| Crystal | Symmetry | Case | Method | Remark | Result | experiment |
|---|---|---|---|---|---|---|
| Na$_3$Ca$_3$AlAs$_4$ | P6$_3$mc | Si at the As position (4-fold site), 1 in 16 | DFT-PBEsol | doubtful: the moment doesn't fit the electron count, so bands are partly filled on this k-mesh | net μ$_{spin}$ per cell 0.889 μ_B; largest local spin magnetic moment μ$_{spin}$ 0.198 μ_B | - |
| NaBa$_3$Ru$_2$O$_9$ | P-3m1 | Cs at the Ba position (site 1 of 2), 1 in 6 | HLE17 | - | near-Fermi-level density of states (DOS, window half-width ≈ 0.4 eV) 0.692 states/eV per atom | - |
| RaTe | - | film, in (110) orientation,, about 13 Å thick, with Ba for the outermost Ra | TASK | - | ionisation energy 3.9 eV | - |
| HfW$_2$O$_8$ | P-3m1 | free-standing 2D crystal, 2 layers | r2SCAN+D3(BJ) | - | calculated VBM–CBM gap 4.3 eV | - |
| CrP | P-6m2 | - | vdW-DF-cx | - | near-Fermi-level density of states (DOS, window half-width ≈ 0.4 eV) 0.581 states/eV per atom | - |
| stannite-type Cu2HgSnTe4 | - | Ge_Te center, 1 in 16 | DFT (r2SCAN) | - | energy of substitution 1.5 eV | - |
| ordered Ba$_{0.5}$Sr$_{0.5}$Au$_2$ | - | film, in (100) orientation,, about 7 Å thick ({11-20} on the underlying hexagonal axes), with Ni for the outermost Au | DFT-PBEsol | - | nearest-neighbor distance averaged over all atoms 2.677 Å; separation of the outermost nuclei along the surface normal 4.587 Å; nearest-neighbour distance from a substitution site to the rest of the slab 2.631 Å | - |
| Ba$_2$CoN$_2$ | I4/mmm | (0 0 1) surface, 12.7 Å film | DFT (LDA) | - | near-Fermi-level density of states (DOS, window half-width ≈ 0.2 eV) 0.572 states/eV per atom; electron spin polarization in an energy window around E$_F$ 82.11 %; largest local spin magnetic moment μ$_{spin}$ 0.701 μ_B; magnetocrystalline anisotropy energy (positive for an easy axis) -0.017 meV atom⁻¹; areal magnetocrystalline anisotropy energy density of the film (easy axis positive) -0.176 mJ/m²; orbital contribution to the magnetic moment of the most magnetic element -0.003 μ_B | - |
| HfMoN$_2$ | P312 | In at the Mo position (site 3 of 3), 1 in 9 | r2SCAN+SOC | - | near-Fermi-level density of states (DOS, window half-width ≈ 0.4 eV) 0.320 states/eV per atom | - |
| Sr$_3$Al$_2$Si$_2$ | Immm | (0 1 0) surface, 9.5 Å film | HSEsol | - | vacuum work function 3.2 eV | - |
| GaAl$_2$As$_3$ | Pmn2$_1$ | - | PET-OMAD-S (machine-learned potential) | - | lowest ω$_{opt}$(Γ) (< 0 if imaginary) 56.43 cm-1 | - |
| Ta$_2$Ni$_2$GeSi | Pmc2$_1$ | Al at the Si position, 1 in 4 | PET-OMat-S (machine-learned potential) | - | energy of substitution 1.1 eV | - |
| Mg$_2$SiO$_4$ | Cmc2$_1$ | Sc at the Mg position (4-fold site), 1 in 12 | DFT (r2SCAN) | - | cell parameter a 2.779 Å; cell parameter along the b axis 9.444 Å; lattice parameter c 9.393 Å; average nearest-neighbor distance at the 4-coordinate dopant site 2.190 Å; volume change per atom 1.564 % | - |
| AgSn$_4$ | P4/nbm | (1 0 1) surface, 8.8 Å film | r2SCAN+SOC | - | vacuum work function 4.2 eV | - |
| In$_2$S$_3$ | Pbam | P at the S position (site 2 of 3), 1 in 24 | evGW0@r2SCAN | - | calculated largest spacing between adjacent energy levels near the Fermi level 1.243 eV; calculated E$_{gap}$ (HOMO-LUMO) 1.243 eV | undoped In2S3 (β, I41/amd): band gap = 2.0 eV (direct) |
| SrIr$_2$As$_2$ | I4/mmm | (1 0 0) surface, 4.0 Å film | DFT-PBEsol | - | surface energy 1.1 J m⁻² | - |
| RhZnSb | F-43m | neutral Sb vacancy, 24-atom cell, from the pure elements | SevenNet-0 (machine-learned potential) | - | defect formation energy 3.1 eV | - |
| TiPtSi$_2$ | Pmn2$_1$ | (1 0 0) surface, 4.0 Å film | DFT-PBEsol | - | near-Fermi-level density of states (DOS, window half-width ≈ 0.2 eV) 0.554 states/eV per atom | - |
| Al$_7$As$_2$Sb$_5$ | P1 | neutral vacant Sb site (site 4 of 5), 42-atom cell | DFT (r2SCAN) | - | average outward movement of the atoms coordinating the defect site -0.421 Å; maximum change in position of a host atom 0.670 Å | - |
| RhPd$_5$ | Cmmm | (0 1 0) surface, 17.4 Å film | WC | - | near-Fermi-level density of states (DOS, window half-width ≈ 0.2 eV) 2.090 states/eV per atom | - |
| NbPd$_3$Zn$_2$ | P4/mmm | (1 1 0) surface, 8.0 Å film | DFT (r2SCAN) | - | nearest-neighbor distance averaged over all atoms 2.627 Å; separation of the film's two opposite outermost atomic planes 6.254 Å; min. internuclear distance 2.586 Å | - |
| La$_4$YCu$_5$ | P4/mmm | (1 1 0) surface, 5.0 Å film | HSEsol | - | near-Fermi-level density of states (DOS, window half-width ≈ 0.2 eV) 0.897 states/eV per atom | - |
| C14 Nb$_2$Ni$_3$Si | - | (10-10) surface, 8.3 Å film | vdW-DF3-opt2 | - | near-Fermi-level density of states (DOS, window half-width ≈ 0.2 eV) 1.293 states/eV per atom | - |
| VAlO3 | P21/m | - | DFT-PBEsol | not the ground state | VRH shear modulus G 67.00 GPa; VRH Young's modulus 171.7 GPa; largest local spin magnetic moment μ$_{spin}$ 1.623 μ_B; isotropic Poisson ratio (VRH) 0.281; isotropic aggregate V$_P$ 7.494 km s⁻¹; speed of sound (shear waves, polycrystal) 4.136 km s⁻¹ | - |
| SrIrNiZn | R3m | (11-20) surface, 4.2 Å film | DFT (r2SCAN) | - | vacuum work function 3.9 eV | - |
| La3YSb4 | Cmmm | neutral La vacancy (site 1 of 2), 32-atom cell | DFT (LDA) | - | near-Fermi-level density of states (DOS, window half-width ≈ 0.4 eV) 0.441 states/eV per atom | - |
| La4YSe5 | I4/mmm | (110) surface, 11.9 Å film | DFT (LDA) | doubtful: it includes the strain energy of another functional's geometry | surface energy 0.7 J m⁻² | - |
| IrO2 | P42/mnm | - | DFT-PBEsol | - | ΔE$_f$ -0.9 eV atom⁻¹ | formation enthalpy = -241.5 kJ/mol (298 K) |
| CdZn$_5$S$_6$ | R3 | neutral H interstitial, 24-atom cell, from the pure elements | r2SCAN+rVV10 | - | defect formation energy 2.3 eV | - |
| ordered Hf$_{0.25}$Zr$_{0.75}$Se$_2$ | R-3m | free-standing 2D crystal, 1 layer | HISS+SOC | - | ionisation energy 6.3 eV | - |
| Ti$_4$Nb$_4$Zn | I4/mmm | (1 0 0) surface, 4.7 Å film | DFT (LDA) | - | near-Fermi-level density of states (DOS, window half-width ≈ 0.2 eV) 1.351 states/eV per atom | - |
| CaSi$_3$ | I4/mmm | Bi at the Si position (site 2 of 2), 1 in 48 | DFT-PBEsol | - | near-Fermi-level density of states (DOS, window half-width ≈ 0.4 eV) 0.349 states/eV per atom | - |